Computed values

DFT-r2SCAN gives rhombohedral Sc₄Pd₂InGa (R3̄m, No. 166) a density of states at the Fermi energy of 0.63 per eV per atom.
DFT-r2SCAN gives Ti2AuSn (P4/mmm) a density of states at the Fermi energy of 0.33 per eV per atom.
DFT-r2SCAN predicts that monoclinic MgAu₂Sn (Pm, No. 6) has a density of states at the Fermi energy of 0.34 per eV per atom.
DFT-r2SCAN gives orthorhombic La₃Pt (Pnma, No. 62) a density of states at the Fermi energy of 0.84 per eV per atom.
DFT-r2SCAN gives tetragonal Mn₂FeGe₅ (P4̄n2, No. 118) a density of states at the Fermi energy of 0.031 per eV per atom.
DFT-r2SCAN predicts that tetragonal Y₅Rh₂Zn (I4/mcm, No. 140) has a density of states at the Fermi energy of 0.69 per eV per atom.
DFT-r2SCAN predicts that Fe2TaSn (Fm-3m) has a density of states at the Fermi energy of 0.31 per eV per atom.
DFT-r2SCAN predicts that cubic Mn₃IrGe (P2₁3, No. 198) has a density of states at the Fermi energy of 0.47 per eV per atom.
DFT-r2SCAN predicts that tetragonal FeRu₃Al₄ (I4/mmm, No. 139) has a density of states at the Fermi energy of 0.30 per eV per atom.
DFT-r2SCAN gives tetragonal NdGa₂Al₂ (I4/mmm, No. 139) a density of states at the Fermi energy of 0.40 per eV per atom.
DFT-r2SCAN predicts that BaMg2Zn4Al (R-3m) has a density of states at the Fermi energy of 0.42 per eV per atom.
DFT-r2SCAN predicts that orthorhombic NdPdCd₂ (Cmcm, No. 63) has a density of states at the Fermi energy of 0.40 per eV per atom.
DFT-r2SCAN gives tetragonal Nb₈V (I4/mmm, No. 139) a density of states at the Fermi energy of 1.23 per eV per atom.
r²SCAN+rVV10 predicts that monoclinic Ba₃Au₄Sb₄ (C2/m, No. 12) has a density of states at the Fermi energy of 0.18 per eV per atom.
r²SCAN+rVV10 gives La4Bi2PSe (P2/m) a density of states at the Fermi energy of 0.32 per eV per atom.
DFT-r2SCAN gives monoclinic Sc₂IrGe₃ (Cm, No. 8) a density of states at the Fermi energy of 0.49 per eV per atom.
DFT-r2SCAN predicts that Zr2CoPd (C2/m) has a density of states at the Fermi energy of 0.51 per eV per atom.
DFT-r2SCAN gives tetragonal CaNi₄Si₂ (P4₂/mnm, No. 136) a density of states at the Fermi energy of 0.51 per eV per atom.
DFT-r2SCAN predicts that La6Ni3Ag (P21/m) has a density of states at the Fermi energy of 0.90 per eV per atom.
DFT-r2SCAN predicts that tetragonal Mn₅Al₂SiB₂ (P4/mbm, No. 127) has a density of states at the Fermi energy of 0.42 per eV per atom.
DFT-r2SCAN gives orthorhombic ordered Hf₀.₅Ti₀.₅Ir (Cmcm, No. 63) a density of states at the Fermi energy of 0.60 per eV per atom.
DFT-r2SCAN gives hexagonal La₂Pd₂SbAs (P6̄m2, No. 187) a density of states at the Fermi energy of 0.20 per eV per atom.
DFT-r2SCAN predicts that orthorhombic MgPtAl₃ (Pnma, No. 62) has a density of states at the Fermi energy of 0.25 per eV per atom.
DFT-r2SCAN gives hexagonal Y₇Pd₃ (P6₃mc, No. 186) a density of states at the Fermi energy of 1.10 per eV per atom.
DFT-r2SCAN predicts that Sr2MgPd3Al4 (P-4m2) has a density of states at the Fermi energy of 0.62 per eV per atom.
DFT-r2SCAN gives orthorhombic Ti₆Zn₅In (Immm, No. 71) a density of states at the Fermi energy of 0.46 per eV per atom.
DFT-r2SCAN gives orthorhombic Gd₂Nb₃Ge₄ (Pnma, No. 62) a density of states at the Fermi energy of 0.34 per eV per atom.
DFT-r2SCAN predicts that tetragonal In₃Sn (P4/mmm, No. 123) has a density of states at the Fermi energy of 0.47 per eV per atom.
DFT-r2SCAN predicts that ScRu3C (Pm-3m) has a density of states at the Fermi energy of 0.46 per eV per atom.
DFT-r2SCAN gives tetragonal La₂Au₃Ga₄Ge (P4̄m2, No. 115) a density of states at the Fermi energy of 0.36 per eV per atom.
DFT-r2SCAN gives monoclinic Sr₂Zn₃Ga (Cm, No. 8) a density of states at the Fermi energy of 0.44 per eV per atom.
DFT-r2SCAN predicts that tetragonal Ca₂MgIr₄Ga₃ (P4̄m2, No. 115) has a density of states at the Fermi energy of 0.31 per eV per atom.